Simulation summary

α-BIBO
functional: r²SCAN
density: 4.93 g/cm³
energy above competing phases: 12 meV/atom
cohesive energy: 6.09 eV/atom
experiment: density 4.8969 g/cm³ (single crystal)

Sn4O7 in P2/m, #10
functional: r²SCAN
density: 6.59 g/cm³
energy above competing phases: 28 meV/atom
cohesive energy: 4.75 eV/atom

thionyl difluoride in Pmn21, #31
functional: r2SCAN+rVV10
density: 2.33 g/cm³
energy above competing phases: 9 meV/atom
cohesive energy: 3.54 eV/atom

K2CuHgSiAs3 in Pm, #6
functional: r2SCAN+rVV10
density: 4.25 g/cm³
energy above competing phases: 144 meV/atom
cohesive energy: 2.83 eV/atom

Fe2CoCuBe4 in P4/mmm, #123
functional: r²SCAN
density: 6.04 g/cm³
energy above competing phases: 87 meV/atom
cohesive energy: 4.26 eV/atom
states at Fermi level: 0.37 per eV per atom

bismuth sesquioxide in Fd-3m, #227
functional: r2SCAN+rVV10
density: 8.85 g/cm³
cohesive energy: 4.03 eV/atom
experiment: Bi2O3 (P21/c): density 9.33 g/cm³ (296.45 K), cohesive energy 1735.6 kJ/mol (298 K, enthalpy of atomisation at 298.15 K)

Ba3GaN3H2 in P21, #4
functional: r²SCAN
density: 5.27 g/cm³
energy above competing phases: 25 meV/atom
cohesive energy: 3.80 eV/atom

ScCr(BO3)2 in R-3, #148
functional: r²SCAN
density: 3.82 g/cm³
energy above competing phases: 3 meV/atom
cohesive energy: 6.59 eV/atom

RaZrS3 in P63/mmc, #194
functional: r2SCAN+rVV10
density: 5.25 g/cm³
energy above competing phases: 52 meV/atom
cohesive energy: 5.46 eV/atom

AlRhO3 in R-3, #148
functional: r²SCAN
density: 6.14 g/cm³
energy above competing phases: 103 meV/atom
cohesive energy: 5.53 eV/atom

Y5In2O2 in Imma, #74
functional: r²SCAN
density: 5.50 g/cm³
energy above competing phases: 81 meV/atom
cohesive energy: 5.14 eV/atom
states at Fermi level: 0.44 per eV per atom

Ag3BiNiO6 in C2
functional: r2SCAN+U
density: 7.59 g/cm³
energy above competing phases: 93 meV/atom

NaSnCl3 in R3c
functional: r²SCAN
density: 2.73 g/cm³
energy above competing phases: 15 meV/atom
cohesive energy: 3.17 eV/atom

Cd3ZnSe4 in P-43m, #215
functional: r2SCAN+rVV10
density: 5.57 g/cm³
energy above competing phases: 9 meV/atom
cohesive energy: 2.80 eV/atom

Bi5Pd2Ge3Sb5O30 in P312, #149
functional: r2SCAN+rVV10
density: 7.40 g/cm³
energy above competing phases: 15 meV/atom
cohesive energy: 4.46 eV/atom

VN in R3m
functional: r²SCAN
density: 6.30 g/cm³
energy above competing phases: 35 meV/atom
cohesive energy: 6.04 eV/atom
states at Fermi level: 0.11 per eV per atom
experiment: VN (B1 rock-salt, Fm-3m): density 6.04 g/cm³ (directly measured, not X-ray); VN (rock-salt, Fm-3m): cohesive energy 6.25 eV per atom

Ac2Ti2O7 in Cmc21
functional: r²SCAN
density: 7.51 g/cm³
cohesive energy: 6.94 eV/atom

V11RuSi4 in I-42m, #121
functional: r²SCAN
density: 6.31 g/cm³
energy above competing phases: -6 meV/atom
cohesive energy: 5.35 eV/atom
states at Fermi level: 0.90 per eV per atom

Sc2Hf5O13 in R3, #146
functional: r²SCAN
density: 8.74 g/cm³
cohesive energy: 7.61 eV/atom

Al3BC in P63/mmc, #194
functional: r²SCAN
density: 2.85 g/cm³
energy above competing phases: 8 meV/atom
cohesive energy: 5.11 eV/atom

BaCaV2O7 in Pnma, #62
functional: r2SCAN+rVV10
density: 4.00 g/cm³
energy above competing phases: 3 meV/atom
cohesive energy: 6.18 eV/atom

Sr2HgAs2 in Cmc21, #36
functional: r2SCAN+rVV10
density: 6.15 g/cm³
energy above competing phases: -34 meV/atom
cohesive energy: 3.22 eV/atom

La2Pt2O7 in Fd-3m, #227
functional: r²SCAN
density: 8.85 g/cm³
energy above competing phases: 1 meV/atom
cohesive energy: 5.68 eV/atom

Ba3Fe3TaSi2O14 in P321, #150
functional: r2SCAN+U
density: 5.16 g/cm³
energy above competing phases: -1 meV/atom

MoRu3Os4 in P-6m2, #187
functional: r²SCAN
density: 17.21 g/cm³
energy above competing phases: -3 meV/atom
cohesive energy: 7.17 eV/atom
states at Fermi level: 0.67 per eV per atom

La6Ga24Sb29 in P-3m1
functional: r²SCAN
density: 5.67 g/cm³
energy above competing phases: 34 meV/atom
cohesive energy: 3.27 eV/atom
states at Fermi level: 0.12 per eV per atom

NaInSn3Ge2 in C2
functional: r²SCAN
density: 5.13 g/cm³
energy above competing phases: 69 meV/atom
cohesive energy: 3.06 eV/atom

PbSe3 in P-421m, #113
functional: r2SCAN+rVV10
density: 7.28 g/cm³
energy above competing phases: 93 meV/atom
cohesive energy: 3.04 eV/atom

Na3LaN in P4/nmm, #129
functional: r²SCAN
density: 2.49 g/cm³
energy above competing phases: 33 meV/atom
cohesive energy: 2.97 eV/atom
states at Fermi level: 0.31 per eV per atom

PtTeSe in P3m1, #156
functional: vdW-DF3-opt2
density: 9.88 g/cm³
energy above competing phases: 7 meV/atom
states at Fermi level: 0.36 per eV per atom

Ag9MgAl7Se16 in P-43n
functional: r2SCAN+rVV10
density: 5.12 g/cm³
energy above competing phases: 77 meV/atom
cohesive energy: 3.65 eV/atom

Li3VS4 in P-43m, #215
functional: r2SCAN+rVV10
density: 1.64 g/cm³
cohesive energy: 3.99 eV/atom